Within LAK on r2SCAN geometries, BP (space group F-43m) doped with Ge to 2.7×10²¹ cm⁻³ (6.25% substitution of B) (neutral dopants in a periodic supercell, undoped r2SCAN lattice parameters, without SOC) (remark: the same calculation in HSE06 missed its lab check; the Fermi level is uncertain) is found to have an E<sub>F</sub> relative to the VB edge of 2.046 eV. Within DFT (r2SCAN), GaP (space group F-43m) doped with Te to 1.5×10²¹ cm⁻³ (6.25% substitution of P) (neutral dopants in a periodic supercell, undoped r2SCAN lattice parameters, without SOC) (remark: the same calculation in HSE06 missed its lab check; the sampled k-points may miss some valleys) is found to have an E<sub>F</sub> relative to the VB edge of 2.122 eV, a conduction-electron optical mass m<sub>opt</sub> of 0.396 m₀ and an unscreened free-carrier plasma energy of 2.32 eV. Within LAK on r2SCAN geometries, β-phase Ga<sub>2</sub>O<sub>3</sub> (C2/m) doped on Ga sites to Ti/(Ti + Ga) = 1.67 at.% (6.3×10²⁰ Ti atoms/cm³) (charge-neutral periodic doping, site bonded to 6 oxygen atoms, cell fixed to the undoped r2SCAN lattice, no spin-orbit interaction) (remark: the same calculation in HSE06 missed its lab check; dopant states pin the Fermi level, so the carrier count is an estimate) is found to have an E<sub>F</sub> relative to the VB edge of 3.462 eV and a blue shift of the absorption edge of 0.219 eV. H_O-doped MgZnO<sub>2</sub> (Pmc2_1, 1.56% of O sites, 6.6×10^20 cm^-3) (ordered alloy, periodic array of neutral dopants, site beside 2 Mg and 2 Zn, at the undoped r2SCAN lattice, site symmetry m, no spin-orbit coupling) was studied in DFT (r2SCAN) (remark: the same calculation in HSE06 missed its lab check; another form is close in energy, and other methods may prefer it; the Fermi level is uncertain), where its E<sub>F</sub> relative to the VB edge equals 3.387 eV and its blue shift of the absorption edge equals 0.736 eV.